Calculated properties

1. Bi1 Co1 Zr3 (P21/m, #11): DFT (r2SCAN) E_form -0.35 eV atom⁻¹
2. lanthanum vanadate (I41/a, #88): DFT-PBEsol E_form -3.08 eV atom⁻¹
3. orthorhombic CaVO3 (Pnma, #62): r²SCAN+rVV10 E_form -3.07 eV atom⁻¹
4. Ag1 Pt2 Sn4 (R-3m, #166): DFT-PBEsol E_form -0.40 eV atom⁻¹
5. Au2 Co1 Pd3 Sn8 (Pm, #6): PET-OMat-S (machine-learned potential) E_form -0.30 eV atom⁻¹
6. Co1 Ir2 Sc1 (P4/mmm, #123): DFT (LDA) E_form -0.47 eV atom⁻¹
7. Mg2 S1 Te3 Zn2 (R3m, #160): DFT (r2SCAN) E_form -0.83 eV atom⁻¹
8. TiCoPtAl (I-4m2): SevenNet-0 (machine-learned potential) E_form -0.83 eV atom⁻¹
9. Cu1 Ga3 (Cmmm, #65): RPA@r²SCAN (remark: doubtful: it includes the strain energy of another functional's geometry) E_form 0.07 eV atom⁻¹
10. Hg3 Pb2 Te5 (I-4m2, #119): optB88-vdW (remark: doubtful: it includes the strain energy of another functional's geometry) E_form -0.05 eV atom⁻¹
11. Nb2Au4Cd3 (P-3m1): SOGGA E_form 0.01 eV atom⁻¹
12. CdGa4O7 (C2/c): MACE-MPA-0 (machine-learned potential) E_form -1.90 eV atom⁻¹
13. Ba1 Ca3 H4 Mg4 P4 (I4mm, #107): DFT-PBEsol E_form -0.78 eV atom⁻¹
14. Cs1 Na2 Sb1 Se4 (I-42m, #121): DFT (r2SCAN) E_form -0.96 eV atom⁻¹
15. C6H21BN3P (Cc, #9): r²SCAN+D3(BJ) E_form -0.19 eV atom⁻¹
16. Ag1 Cu1 S6 (C2/m, #12): rev-vdW-DF2 E_form -0.10 eV atom⁻¹
17. TaCr3Al2C2 (P3m1): DFT (r2SCAN) E_form -0.17 eV atom⁻¹
18. Cd1 O3 Zn2 (Cmc21, #36): hybrid DFT (HSE06) E_form -1.37 eV atom⁻¹
19. Sc2Hf2Pd9Pt3 (I4/mmm): WC (remark: doubtful: it includes the strain energy of another functional's geometry) E_form -0.97 eV atom⁻¹
20. HT-TiPtGe: hybrid DFT (HSE06) E_form -0.93 eV atom⁻¹
21. Ni2AlB2 (Cmmm): MACE-MPA-0 (machine-learned potential) E_form -0.21 eV atom⁻¹
22. Al2 Cu1 P1 Se2 (I-4m2, #119): DFT (r2SCAN) E_form -0.75 eV atom⁻¹
23. Cd6S4SeTe (P3m1): PBEsol+D3(BJ) (remark: doubtful: it includes the strain energy of another functional's geometry) E_form -0.52 eV atom⁻¹
24. Ga5InP4Sb2 (Pmm2): PET-OMat-S (machine-learned potential) E_form -0.25 eV atom⁻¹
25. Ni1 Ru4 (I4/mmm, #139): DFT (r2SCAN) E_form 0.15 eV atom⁻¹
26. Br4 Cu1 In1 (I-4, #82): LAK (remark: doubtful: it includes the strain energy of another functional's geometry) E_form -1.01 eV atom⁻¹
27. C4 O2 Se4 (P21/c, #14): MACE-MPA-0+D3(BJ) (machine-learned potential) (remark: doubtful: it relaxed to a cell whose proportions differ from the given one's by over 8%) E_form 0.02 eV atom⁻¹
28. lanthanum titanium trioxide (P3m1, #156): revTPSS (remark: doubtful: it includes the strain energy of another functional's geometry) E_form -2.90 eV atom⁻¹
29. YAuGa (C2/m): AM05 (remark: doubtful: it includes the strain energy of another functional's geometry) E_form -0.84 eV atom⁻¹
30. Fe2Pt2PdNi (P4mm): DFT (LDA) E_form -0.08 eV atom⁻¹
31. Fe3 Mn1 Ni12 (P4/mmm, #123): hybrid DFT (HSE06) (remark: doubtful: it includes the strain energy of another functional's geometry) E_form -0.24 eV atom⁻¹
32. Ca2 Ga3 Ir4 Zn1 (P-4m2, #115): hybrid DFT (HSE06) E_form -0.57 eV atom⁻¹